{"formula": "monoclinic Al2As4Sr3", "sg": "C2/c", "case": "point defect Sr(i), in the growth regime where the defect forms most readily", "xc": "r2SCAN+rVV10 with HSE06 band edges", "formation energy (E_F = E_g/2) [eV]": 3.19}